First-principles data

bare Mo(110) surface, reaction InCp → C5H4In* + H* (by C-H scission; InCp = (cyclopentadienyl)indium) at a full inhibitor layer of butanethiol (bound by BuSH → C4H9S* + ½ H2; 5.9 per nm²), 1.54 nm² cell, gas at 10 Pa / transition-state theory on rev-vdW-DF2//r2SCAN+rVV10 (remark: not checked against measurements; from a constrained structure, not a true saddle; the inhibitors move aside, over an unknown barrier; the top may be a constrained point on the way into the layer; with estimated vibrations) / log10 of the net rate per site in s⁻¹, ignoring competing reactions (150 °C) -36.5 / log10 of the net rate per site in s⁻¹, ignoring competing reactions (250 °C) -29.6 / log10 of the net rate per site in s⁻¹, ignoring competing reactions (350 °C) -24.8
bare W(110) surface, reaction HfI4 → HfI3* + I* at a full inhibitor layer of aniline (bound by aniline → C6H6N* + ½ H2; 2.7 per nm²), less one molecule per cell,, 1.48 nm² cell / r2SCAN+rVV10 (remark: not checked against measurements) / transition-state energy (relative to the separated reactants) -2.05 eV / activation barrier (from the adsorbed state) 0.70 eV / shift of the transition-state energy by the inhibitor (inhibited less uninhibited surface, each at its best site) 3.14 eV
amorphous MoO<sub>3</sub> with an OH density of 4.1 nm⁻², as a model of native Mo oxide, reaction [C4H12NSi]* + Ru(tmm)(CO)3 → [C4H12NSi]Ru(tmm)(CO)2* + CO (Ru(tmm)(CO)3 = tricarbonyl(trimethylenemethane)ruthenium) at a full inhibitor layer of bis(dimethylamino)dimethylsilane (bound by SiMe2(NMe2)2 + H* → SiC4H12N* + C2H7N; 2.0 per nm²), less one molecule per cell,, 1.46 nm² cell, gas at 10 Pa / transition-state theory on optB88-vdW//r2SCAN+rVV10 (remark: not checked against measurements; from a constrained structure, not a true saddle; its electronic state is in doubt; one patch of a glass that a learned potential made; with estimated vibrations) / log10 of the rate constant of the reaction from the adsorbed state in s⁻¹ (250 °C) -5.0
clean (100)-oriented TiN surface, reaction C2F3O2* → CF3* + CO2 at a full inhibitor layer of CF3COOH (bound by CF3COOH → C2O2F3* + ½ H2; 5.6 per nm²), 1.78 nm² cell / r2SCAN+rVV10 / C-C distance at the transition state (a bond that the reaction breaks) 2.57 Å / O-Ti distance at the transition state (a bond that the reaction breaks, shorter of two) 2.34 Å / O-Ti distance at the transition state (a bond that the reaction breaks, longer of two) 5.42 Å / lower bound on the transition state's imaginary frequency 159 cm-1
methylated amorphous SiO2 (a model of SiOCH), with 2.8 Si-CH3 and 1.4 OH per nm², carrying the product of O-H* + Mo(MeCp)(CO)2(NO) → O-Mo(CO)2(NO)* + MeCpH, reaction Mo(CO)2(NO)* + H2 → Mo(CO)(NO)(H2)* + CO, 1.45 nm² cell / r2SCAN+rVV10 (remark: not checked against measurements; a lower path may exist; one patch of a glass that a learned potential made; the slab may have a lower form) / activation barrier (from the adsorbed state) 1.93 eV / transition-state energy (relative to the separated reactants) 1.88 eV
monoclinic ZrO<sub>2</sub>(-111), hydroxylated (4.5 bridging OH per nm²), reaction Mo(cht)(CO)3 → Mo(cht)(CO)2* + CO (Mo(cht)(CO)3 = tricarbonyl(cycloheptatriene)molybdenum), 1.33 nm² cell / r2SCAN+rVV10 (remark: this method missed its lab check on barriers; a lower, reacted state exists; includes a rearrangement of the surface; the saddle may be that of another motion) / activation barrier (from the adsorbed state) 1.96 eV
amorphous Al<sub>2</sub>O<sub>3</sub> with 7.2 OH/nm², reaction O-[C5H10F3Si]* + MoO2Cl2 → O-MoOCl2(O[C5H10F3Si])* at a full inhibitor layer of (dimethylamino)dimethyl(3,3,3-trifluoropropyl)silane (bound by SiMe2(C2H4CF3)(NMe2) + H* → SiC5H10F3* + C2H7N; 1.8 per nm²), 1.11 nm² cell / ωB97M-V//r2SCAN+rVV10 (remark: not checked against measurements; one patch of a glass that a learned potential made; the slab has a lower form) / transition-state energy (relative to the separated reactants) 0.56 eV / activation barrier (from the adsorbed state) 0.99 eV / reaction energy (from the separated reactants to the adsorbed products) -0.72 eV
bare Ru(10-10) surface, reaction Ru(EtCp)2 → C14H17Ru* + H* (by C-H scission; Ru(EtCp)2 = bis(ethylcyclopentadienyl)ruthenium) at a full inhibitor layer of (dimethylamino)trimethylsilane (bound by SiMe3(NMe2) → SiC5H14N* + ½ H2; 2.2 per nm²), 0.92 nm² cell, gas at 10 Pa / transition-state theory on optB88-vdW//r2SCAN+rVV10 (remark: not checked against measurements; assumes that the H is carried off; its electronic state is in doubt; r2SCAN+rVV10's magnetism here may be an artefact; with estimated vibrations) / log10 of the net rate per site in s⁻¹, ignoring competing reactions (150 °C) 4.2 / log10 of the net rate per site in s⁻¹, ignoring competing reactions (250 °C) 4.1 / log10 of the net rate per site in s⁻¹, ignoring competing reactions (350 °C) 3.9
bare Co(0001) surface, reaction HfCpCl3 → Hf(C5H5)Cl2* + Cl* (HfCpCl3 = trichloro(cyclopentadienyl)hafnium), 0.84 nm² cell / r2SCAN+rVV10 (remark: not checked against measurements) / reaction energy (from the separated reactants to the adsorbed products) -2.34 eV
NH<sub>2</sub>/NH-terminated amorphous Si<sub>3</sub>N<sub>4</sub> (4.3 NH<sub>2</sub>/nm², 4.3 NH/nm²), bis(N,N'-diisopropylacetamidinato)cobalt adsorbed, 2.33 nm² cell / transition-state theory on ωB97M-V//r2SCAN+rVV10 (remark: not checked against measurements; one patch of a glass that a learned potential made; the slab has a lower form) / Arrhenius activation energy of molecular desorption (250 °C) 1.30 eV / log10 of the rate constant of molecular desorption in s⁻¹ (150 °C) 3.9 / log10 of the rate constant of molecular desorption in s⁻¹ (250 °C) 6.9 / log10 of the rate constant of molecular desorption in s⁻¹ (350 °C) 8.9 / log10 of the rate constant of molecular desorption in s⁻¹ (450 °C) 10.3
H-covered Si<sub>0.5</sub>Ge<sub>0.5</sub>(100)-(2×1) in which both atoms of every dimer carry one H each, reaction Ge-H* + B2H6 → Ge-B2H5* + H2, 1.22 nm² cell, gas at 10 Pa / transition-state theory on ωB97M-V//r2SCAN+rVV10 (remark: not checked against measurements; one random arrangement of the alloy; other bonds change too) / log10 of the rate constant of desorption of the gaseous product in s⁻¹ (250 °C) 12.1
amorphous HfO<sub>2</sub> with 6.7 OH/nm², reaction O-H* + InMe3 → O-InMe2* + CH4 (InMe3 = trimethylindium) at a full inhibitor layer of aniline (bound by aniline + OH* → C6H6N* + H2O; 4.2 per nm²), less one molecule per cell,, 1.19 nm² cell / r2SCAN+rVV10 (remark: one patch of a glass that a learned potential made) / reacting H-C distance at the transition state 1.45 Å / reacting In-O distance at the transition state 2.30 Å / reacting O-H distance at the transition state 1.19 Å / reacting In-C distance at the transition state 2.38 Å